Computed values

## VSn2Se6 (space group P-3m1)
PBE+D3(BJ) results
formation energy: -0.40 eV per atom

## trigonal ordered Ga0.875Al0.125Sb (space group P3m1)
DFT-PBEsol results
formation energy: -0.11 eV per atom

## TlGaPAs (space group R3m)
PET-OMAD-S (machine-learned potential) results
formation energy: -0.05 eV per atom

## rhombohedral Fe2Co4InPb (space group R-3m)
DFT-PBEsol results
remark: doubtful: it includes the strain energy of another functional's geometry
formation energy: 0.22 eV per atom

## monoclinic ZrPdS4 (space group P2/m)
r2SCAN+rVV10 results
formation energy: -1.01 eV per atom

## hexagonal Cu2SnBi (space group P-6m2)
DFT-PBEsol results
formation energy: 0.02 eV per atom

## trigonal Zr4Al2CO (space group P-31m)
DFT-PBEsol results
formation energy: -1.15 eV per atom

## tetragonal Nb4Pd3P8 (space group P-4m2)
DFT-PBEsol results
remark: doubtful: it includes the strain energy of another functional's geometry
formation energy: -0.58 eV per atom

## brownmillerite Sr2In2O5 (space group Ima2)
SevenNet-0+D3(BJ) (machine-learned potential) results
formation energy: -2.24 eV per atom

## monoclinic ZrSnSi2O8 (space group Pm)
DFT-PBEsol results
formation energy: -2.59 eV per atom

## tetragonal Sr2ScNbO6 (space group P4/mmm)
DFT-PBE results
formation energy: -3.09 eV per atom

## B3 hafnium nitride
r2SCAN+rVV10 results
remark: doubtful: it includes the strain energy of another functional's geometry
formation energy: -1.77 eV per atom
experimental value: HfN (Fm-3m): formation enthalpy -374 kJ/mol (298 K)

## rhombohedral CdPtCl6 (space group R-3m)
PBE+D3(BJ) results
formation energy: -0.73 eV per atom

## orthorhombic CrSnO4 (space group Cmmm)
BLYP results
remark: doubtful: it includes the strain energy of another functional's geometry
formation energy: -1.73 eV per atom

## monoclinic ordered ZnSnP1.5As0.5 (space group C2)
DFT-PBEsol results
formation energy: -0.18 eV per atom

## orthorhombic ordered ZnS0.4Se0.2Te0.4 (space group C222)
DFT-PBE results
formation energy: -0.61 eV per atom

## Ga2AsSb (space group P3m1)
DFT (LDA) results
formation energy: -0.18 eV per atom

## monoclinic In4Al2N3P3 (space group Cm)
PET-OMat-S (machine-learned potential) results
formation energy: -0.21 eV per atom

## rhombohedral Ga7As2Sb5 (space group R3m)
DFT (LDA) results
formation energy: -0.18 eV per atom

## monoclinic Ba2BiTaO6
r2SCAN+rVV10 results
remark: doubtful: it includes the strain energy of another functional's geometry
formation energy: -2.87 eV per atom

## rhombohedral ordered In0.5Al0.5P0.5Sb0.5 (space group R3m)
DFT-PBE results
remark: doubtful: it includes the strain energy of another functional's geometry
formation energy: -0.14 eV per atom

## rhombohedral Al5NP2As2 (space group R3m)
MACE-MPA-0 (machine-learned potential) results
formation energy: -0.53 eV per atom

## rhombohedral Sn2PbSi (space group R3m)
DFT-PBE results
formation energy: 0.23 eV per atom

## hexagonal NaB (space group P63/mmc)
PET-OMAD-S (machine-learned potential) results
formation energy: 0.16 eV per atom

## rhombohedral potassium arsenite (space group R-3m)
PW91 results
remark: doubtful: it includes the strain energy of another functional's geometry
formation energy: -1.09 eV per atom

## tetragonal GdRhPdSi2 (space group P4/nmm)
PBE+U results
formation energy: -0.96 eV per atom

## orthorhombic KIn2Cl3 (space group Immm)
DFT-r2SCAN results
formation energy: -1.35 eV per atom

## MgHgSnGeO6 (space group R3)
DFT (LDA) results
remark: doubtful: it includes the strain energy of another functional's geometry
formation energy: -1.79 eV per atom

## orthorhombic GeZr3O8 (space group C222)
DFT-PBE results
formation energy: -2.90 eV per atom

## hexagonal Ti2P4Te (space group P-6m2)
PW91 results
formation energy: 0.01 eV per atom

## rhombohedral Co3PtSi4 (space group R3)
DFT-r2SCAN results
remark: doubtful: it includes the strain energy of another functional's geometry
formation energy: -0.41 eV per atom

## monoclinic ZrTi2PtSi4 (space group Pm)
PET-OMat-S (machine-learned potential) results
formation energy: -0.64 eV per atom